Simulation summary

Ag₂Sn₂Sr (Pmmn, orthorhombic) by r²SCAN (remark: doubtful) → D(E) averaged from about 0.2 eV below to about 0.2 eV above EF 0.474 states/eV per atom
Cs2PdTeO6 (P-3m1) by r²SCAN-L → average volume per atom 19.1 Å^3/atom